1. Rb2SeO2F4 (I4/mmm, tetragonal): SevenNet-0 (machine-learned potential) lowest optical phonon at the zone centre (negative if imaginary) 49.27 cm⁻¹
2. La3FeSn (P4mm): N12 volume 27.6 Å³ per atom
3. Ag2BeSiSe4 (I-4, tetragonal): GGA-PBEsol theoretical band gap 1.27 eV
4. KNaTeBr6 (P312), +1% uniaxial strain along [11-20], other dimensions held: LDA energy relative to the unstrained cell 0.114 meV/atom, uniaxial stress, positive in tension 0.222 GPa
5. Ru2LuP2 (I4/mmm, tetragonal): r²SCAN elastic constant C33 310.7 GPa, elastic constant C44 91.56 GPa, Poisson's ratio (Hill average) 0.259, longitudinal speed of sound in a polycrystal 5.890 km/s, transverse speed of sound in a polycrystal 3.357 km/s, elastic Debye temperature 449.2 K
6. CuCrO2 (Cmcm): PBEsol+U net magnetic moment 0.00 μB per atom
7. O1-nickel(IV) oxide (P-3m1, trigonal): r2SCAN+D3(BJ) (remark: without LO-TO splitting) highest zone-center phonon frequency 679 cm⁻¹
8. cubic titanium(IV) carbide, +2% uniaxial strain along [111]: GGA-PBEsol lowest optical phonon at the zone centre (negative if imaginary) 522.0 cm⁻¹
9. In3BPSb3 (R3m, rhombohedral): r2SCAN+SOC volume 28.4 Å³ per atom
10. IrCd2 (Fm-3m): MACE-MPA-0 (machine-learned potential) (remark: without LO-TO splitting) highest zone-center phonon frequency 130 cm⁻¹
11. ordered Mg0.75Zn0.25O (P-6m2, hexagonal), +3% uniaxial strain along [11-20], other dimensions held: PET-OMAD-S (machine-learned potential) energy relative to the unstrained cell 5.440 meV/atom, uniaxial stress, positive in tension 5.085 GPa
12. tetragonal silver gallium disulfide, -4.5% biaxial strain in the (001) plane, other dimensions held: r²SCAN theoretical band gap 1.84 eV [lab value: unstrained AgGaS2 (I-42d): band gap = 2.62 eV (298 K)]